First-principles data

TaSi2 (P6222), antisite disorder, long-range order parameter 0.76, where 1 is ordered and 0 random by r²SCAN on PBEsol geometries → g(E_F), electronic density of states per atom at the Fermi level 0.32 states/(eV atom), energy per atom relative to the perfect crystal 0.251 eV/atom
Al3Ru2 (I4/mmm), randomly distributed substitutional Al on Ru sites, 6.0 per 100 lattice sites, or 15% of the Ru sites by LDA on PBEsol geometries → g(E_F), electronic density of states per atom at the Fermi level 0.30 states/(eV atom)
aluminium (Fm-3m), freestanding 1.15 nm (111) film, 5 atomic layers, with 7.3 H atoms/nm² adsorbed in an ordered layer on the top face by PBEsol on rescaled r²SCAN geometries → N(E_F) per atom of the conductor 0.445 states/(eV atom)
NiSi2 (Fm-3m), free-standing 0.38 nm thick (110) film, 2 atomic layers by r2SCAN meta-GGA → g(E_F), electronic density of states per atom at the Fermi level 0.297 states/(eV atom)
Al3Lu (Pm-3m), randomly distributed Al vacancies, 5.8 per 100 lattice sites, or 8% of the Al sites by r²SCAN on PBEsol geometries → g(E_F), electronic density of states per atom at the Fermi level 0.32 states/(eV atom)
osmium (P63/mmc), isolated [10-10] nanowire with a diameter of 1.65 nm, made, 72 atoms per repeat by r2SCAN meta-GGA → g(E_F), electronic density of states per atom at the Fermi level 0.884 states/(eV atom)
Al2Ca (Fd-3m), randomly placed Al vacancies, 5.9 per 100 lattice sites, or 9% of the Al sites by r²SCAN on PBEsol geometries → g(E_F), electronic density of states per atom at the Fermi level 0.47 states/(eV atom)
IrAl (Pm-3m), free-standing 0.48 nm diameter [100] nanowire, 4 atoms per repeat, as Al2Ir2 by r2SCAN meta-GGA (remark: magnetic here, unlike the bulk, perhaps spuriously) → g(E_F), electronic density of states per atom at the Fermi level 0.218 states/(eV atom)
elemental tantalum (Im-3m), O atoms randomly occupying interstitial sites, 12.0 per 100 lattice sites by r²SCAN on PBEsol geometries → g(E_F), electronic density of states per atom at the Fermi level 0.78 states/(eV atom)
wolfram (Im-3m), isolated [111] nanowire with a diameter of 0.61 nm, made, 5 atoms per repeat by RPBE on rescaled r²SCAN geometries → g(E_F), electronic density of states per atom at the Fermi level 1.05 states/(eV atom)
cobalt disilicide (Fm-3m), freestanding 1.84 nm (111) film, 18 atomic layers, both faces Si-terminated and cut 0.77 Å above the next Co layer, with 8.2 H atoms/nm² adsorbed in an ordered layer on the top face by PBEsol on rescaled r²SCAN geometries → N(E_F) per atom of the conductor 0.392 states/(eV atom)
elemental rhodium (Fm-3m), freestanding 2.29 nm (110) film, 17 atomic layers by PBEsol + non-self-consistent spin-orbit coupling on rescaled r²SCAN geometries (remark: functionals differ widely on its moments) → g(E_F), electronic density of states per atom at the Fermi level 1.43 states/(eV atom)
Cu3Al (Pmmn), randomly placed Al atoms on Cu sites, 6.2 per 100 lattice sites, or 8% of the Cu sites by LDA on PBEsol geometries → g(E_F), electronic density of states per atom at the Fermi level 0.26 states/(eV atom)
NiAl (Pm-3m), free-standing 0.72 nm thick (100) film, 5 atomic layers, both faces Al-terminated, with 6.1 Cl atoms/nm² adsorbed in an ordered layer on the top face by PBEsol on rescaled r²SCAN geometries → N(E_F) per atom of the conductor 0.400 states/(eV atom)
Pd2Si (P-62m), randomly placed Pd vacancies, 3.2 per 100 lattice sites, or 5% of the Pd sites by LDA on PBEsol geometries → g(E_F), electronic density of states per atom at the Fermi level 0.20 states/(eV atom)
ZrAl (Cmcm), antisite disorder, long-range order parameter 0.75, where 1 is ordered and 0 random by DFT (PBEsol) (remark: a cell changed shape, which a film might not allow) → g(E_F), electronic density of states per atom at the Fermi level 0.73 states/(eV atom), energy per atom relative to the perfect crystal 0.113 eV/atom
AlPt (P213), freestanding 0.49 nm (100) film, 4 atomic layers, both faces Al/Pt-terminated and cut 0.92 Å above the next Al/Pt layer by PBEsol on rescaled r²SCAN geometries → g(E_F), electronic density of states per atom at the Fermi level 0.364 states/(eV atom)
NiSi (Pnma), free-standing 1.28 nm thick (100) film, 20 atomic layers, both faces Si-terminated and cut 0.87 Å above the next Ni layer by r2SCAN meta-GGA → g(E_F), electronic density of states per atom at the Fermi level 0.409 states/(eV atom)
Cu80P20 in amorphous form, melt-quenched by r²SCAN on PBEsol geometries (remark: a learned potential made the glass) → electronic DOS N(ε_F) per atom 0.26 states/(eV atom)
elemental ruthenium (P63/mmc), freestanding 1.76 nm (11-20) film, 13 atomic layers by RPBE on rescaled r²SCAN geometries (remark: functionals differ widely on its moments) → g(E_F), electronic density of states per atom at the Fermi level 1.02 states/(eV atom)
titanium monoaluminide (P4/mmm), freestanding 0.92 nm (111) film, indices of the four-atom cell, 4 atomic layers by RPBE on rescaled r²SCAN geometries (remark: functionals differ widely on its moments) → g(E_F), electronic density of states per atom at the Fermi level 0.923 states/(eV atom)
AlCu (C2/m), anti-site disordering, long-range order parameter 0.76, where 1 is ordered and 0 random by r²SCAN on PBEsol geometries → g(E_F), electronic density of states per atom at the Fermi level 0.21 states/(eV atom), energy per atom relative to the perfect crystal 0.074 eV/atom
titanium(III) nitride (Fm-3m), randomly distributed substitutional H on N sites, 5.8 per 100 lattice sites, or 12% of the N sites by r²SCAN on PBEsol geometries → g(E_F), electronic density of states per atom at the Fermi level 0.39 states/(eV atom)
cobalt monosilicide (P213), isolated [110] nanowire with a diameter of 1 nm, made, 46 atoms per repeat, as Co23Si23 by RPBE on rescaled r²SCAN geometries (remark: a lower magnetic state may have been missed) → g(E_F), electronic density of states per atom at the Fermi level 0.650 states/(eV atom)
molybdenum (Im-3m), O atoms randomly occupying interstitial sites, 12.0 per 100 lattice sites by LDA on PBEsol geometries → g(E_F), electronic density of states per atom at the Fermi level 0.67 states/(eV atom)
zirconium(III) nitride (Fm-3m), randomly distributed substitutional C on N sites, 12.0 per 100 lattice sites, or 24% of the N sites by r²SCAN on PBEsol geometries → g(E_F), electronic density of states per atom at the Fermi level 0.28 states/(eV atom)
Ir (Fm-3m), free-standing 3 nm thick (110) film, 22 atomic layers by RPBE on rescaled r²SCAN geometries → g(E_F), electronic density of states per atom at the Fermi level 1.07 states/(eV atom)
AlMo3 (Pm-3n), freestanding 0.75 nm (111) film, 11 atomic layers, both faces Al-terminated by PBEsol + non-self-consistent spin-orbit coupling on rescaled r²SCAN geometries → g(E_F), electronic density of states per atom at the Fermi level 0.838 states/(eV atom)
Cu (Fm-3m), free-standing 5.01 nm thick (100) film, 28 atomic layers by r2SCAN meta-GGA → g(E_F), electronic density of states per atom at the Fermi level 0.285 states/(eV atom)
Al3Sc (Pm-3m), free-standing 0.93 nm diameter [111] nanowire, 28 atoms per repeat, as Al21Sc7 by PBEsol on rescaled r²SCAN geometries (remark: run without spin, though it may be magnetic) → g(E_F), electronic density of states per atom at the Fermi level 0.647 states/(eV atom)
titanium disilicide (Fddd), H atoms randomly occupying interstitial sites, 11.9 per 100 lattice sites by DFT (PBEsol) → g(E_F), electronic density of states per atom at the Fermi level 0.21 states/(eV atom)
vanadium disilicide (P6222), freestanding 0.84 nm (0001) film, 4 atomic layers by RPBE on rescaled r²SCAN geometries → g(E_F), electronic density of states per atom at the Fermi level 0.515 states/(eV atom)